DFT results

In2CaTe4 (I422) / HSE06 / electron band mass: 0.23 m_e
Ti2CrTe4 (C2/m), parallel magnetic moments / PBEsol / magnetization M: 0.4 Bohr magnetons per atom